Calculated properties

MgCa<sub>4</sub>Ba (space group P4/mmm)
functional: PBEsol
N(E) within ~0.4 eV of E<sub>F</sub>: 1.224 states/eV per atom

Ru2NiAl2 (space group I4mm), neutral Al vacancy (8-fold site), 25-atom cell
functional: LDA
N(E) within ~0.4 eV of E<sub>F</sub>: 1.105 states/eV per atom

Ta3W (space group R-3m)
functional: PBEsol
N(E) within ~0.4 eV of E<sub>F</sub>: 1.065 states/eV per atom

Pb<sub>2</sub>Rh (space group I4/mcm)
functional: r2SCAN
N(E) within ~0.4 eV of E<sub>F</sub>: 0.545 states/eV per atom

MoNbS<sub>4</sub>, Al-for-Mo substitution in a sheet, doped with 25% aluminum, biaxially strained in-plane by +4%
functional: WC
N(E) within ~0.4 eV of E<sub>F</sub>: 0.438 states/eV per atom

Fe<sub>2</sub>Si (space group P-3m1), Sb-for-Si substitution, 16.7% Sb doping
functional: r2SCAN
N(E) within ~0.4 eV of E<sub>F</sub>: 0.630 states/eV per atom
near-E<sub>F</sub> spin polarization: -39.06 %
total spin moment per cell: 25.58 μB
maximum local spin moment: 2.839 μB

Mg2Ir5ZnB2 (space group P4/mbm), Pd substituting for Ir (14-fold site), 1 in 20
functional: r2SCAN
N(E) within ~0.4 eV of E<sub>F</sub>: 0.315 states/eV per atom

Ni7Zn (space group Fm-3m), neutral Ni vacancy (next to 10 Ni and 2 Zn), 32-atom cell
functional: r2SCAN
N(E) within ~0.4 eV of E<sub>F</sub>: 0.990 states/eV per atom
near-E<sub>F</sub> spin polarization: -65.55 %
total spin moment per cell: 16.75 μB
maximum local spin moment: 0.825 μB

ScZrPSe (space group R3m)
functional: LDA
N(E) within ~0.4 eV of E<sub>F</sub>: 0.344 states/eV per atom

In<sub>3</sub>RhLa<sub>3</sub>Si<sub>2</sub> (space group P31m), Sn-for-In substitution, 1/9 substitution
functional: r2SCAN
N(E) within ~0.4 eV of E<sub>F</sub>: 0.430 states/eV per atom

SnCu<sub>4</sub>Sr<sub>2</sub>Ge<sub>3</sub> (space group P-4m2), neutral vacancy on the Sn sublattice, 40 atoms per supercell
functional: HSE06
N(E) within ~0.4 eV of E<sub>F</sub>: 0.358 states/eV per atom

Mo<sub>5</sub>W<sub>4</sub> (space group I4/mmm)
functional: PBEsol
N(E) within ~0.4 eV of E<sub>F</sub>: 0.587 states/eV per atom

GaCu<sub>2</sub>PtSc<sub>4</sub> (space group R-3m), Zr-for-Sc substitution (14-fold site), 1/16 substitution
functional: r²SCAN+SOC
N(E) within ~0.4 eV of E<sub>F</sub>: 0.617 states/eV per atom

USb (space group Fm-3m), Zr substituting for U, 1 in 16
functional: r2SCAN
N(E) within ~0.4 eV of E<sub>F</sub>: 1.057 states/eV per atom
near-E<sub>F</sub> spin polarization: 77.75 %
total spin moment per cell: 43.5 μB
maximum local spin moment: 2.702 μB

Pd8GaTe2 (space group P-1)
functional: r2SCAN
N(E) within ~0.4 eV of E<sub>F</sub>: 0.402 states/eV per atom

Cu<sub>3</sub>AsS<sub>4</sub> (space group P-43m), Ge-for-S substitution, 1/16 substitution
functional: LDA
remark: doubtful: the average over energy may be far from the value at the Fermi level itself, and can even change the other way
N(E) within ~0.4 eV of E<sub>F</sub>: 0.373 states/eV per atom

Ni<sub>3</sub>Si<sub>4</sub> (space group P-1), neutral vacancy on the Si sublattice (6-fold site), 35 atoms per supercell
functional: LDA
N(E) within ~0.4 eV of E<sub>F</sub>: 0.374 states/eV per atom

chi-Co<sub>3</sub>W, Ga-for-Co substitution, 5.56% Ga doping
functional: SCAN+rVV10
N(E) within ~0.4 eV of E<sub>F</sub>: 0.614 states/eV per atom
near-E<sub>F</sub> spin polarization: 10.15 %
total spin moment per cell: 8.214 μB
maximum local spin moment: 0.856 μB

YbNi4P2 (space group P42/mnm)
functional: r2SCAN
remark: doubtful
N(E) within ~0.4 eV of E<sub>F</sub>: 1.734 states/eV per atom

ZnRhHf<sub>4</sub> (space group P4/mmm), Ti-for-Hf substitution (13-fold site), 1/16 substitution
functional: PBEsol
N(E) within ~0.4 eV of E<sub>F</sub>: 0.671 states/eV per atom

Al<sub>4</sub>ZnAg<sub>3</sub>Sr<sub>2</sub> (space group C222), Mg-for-Ag substitution (4-fold site), 1/9 substitution
functional: r2SCAN
N(E) within ~0.4 eV of E<sub>F</sub>: 0.435 states/eV per atom

RhSc<sub>3</sub> (space group Pnma), Lu-for-Sc substitution (12-fold site), 1/24 substitution
functional: r²SCAN+rVV10
N(E) within ~0.4 eV of E<sub>F</sub>: 0.912 states/eV per atom

Ga<sub>4</sub>PdPt<sub>3</sub>Y<sub>2</sub> (space group C222), Zn-for-Ga substitution (site 2 of 3), 1/12 substitution
functional: PBEsol
N(E) within ~0.4 eV of E<sub>F</sub>: 0.528 states/eV per atom

In<sub>3</sub>Au<sub>12</sub>Cr (space group P4/mmm), Ag-for-In substitution (site 1 of 2), 1/6 substitution
functional: SOGGA
N(E) within ~0.4 eV of E<sub>F</sub>: 0.372 states/eV per atom
near-E<sub>F</sub> spin polarization: 2.33 %
total spin moment per cell: 8.562 μB
maximum local spin moment: 3.645 μB